First-principles data

Formula & Symmetry & Case & Method & Remark & Result \\
\hline
Fe$_{6}$GaSi & R$\bar{3}$m & - & DFT-r2SCAN & - & E$_{form}$ -0.12 eV/atom \\
Mn$_{2}$FeO$_{3}$ & I$\bar{4}$m2 & - & r2SCAN+U & - & maximum on-site magnetic moment 4.01 Bohr magnetons; J$_{s}$ 0.00 T; E(lowest non-FM order) − E(FM) -172.5 meV per magnetic atom \\
antimony telluroiodide (SbTeI) & R$\bar{3}$ & temperature: 600, bands: hse06, doping: 21 & Boltzmann transport at a constant relaxation time (r2SCAN's bands fitted to HSE06's, with spin-orbit coupling) & - & Seebeck coefficient at 600 K and an electron concentration of 10²¹ cm⁻³ in the constant relaxation time approximation -59 μV K⁻¹; inertial (conductivity) effective mass at 10²¹ electrons/cm³ and 600 K 1.71 m_0; N$_{v}$*K* (n-type, n = 10²¹ cm⁻³, T = 600 K) 0.5; power factor S²σ at optimal electron doping at 600 K for a relaxation time of 10 fs 5.2 μW/(cm K²); doping-optimised n-type power factor along the most favourable axis at 600 K for a 10 fs scattering time 10.5 μW/(cm K²); best-to-worst-axis S²σ ratio at 600 K, at the electron concentration that maximises the best-axis S²σ 4.6 \\
YTa$_{2}$NbO$_{6}$ & Cm & - & DFT-r2SCAN & - & magnetization M 0.00 μB/atom \\
HgMoAsPSe2 & P3m1 & no spin & r2SCAN+rVV10 & - & mean atomic volume 22.5 Å^3/atom \\
Bi2NiMnO6 & P21/c & - & HSE06, on the structure from r2SCAN+U & - & ε$_{∞}$ (HSE06) 7.32 \\
BaCr$_{2}$VO$_{6}$ & Cmc2$_{1}$ & temperature: 300 & r2SCAN+U & without scattering by spins & average κ$_{L}$ at room temperature without isotope scattering (r2SCAN+U, phonon BTE) 8.46 W m-1 K-1 \\
ScVCoB$_{6}$ & Pmma & - & DFT-r2SCAN & - & K$_{0}$ 255 GPa \\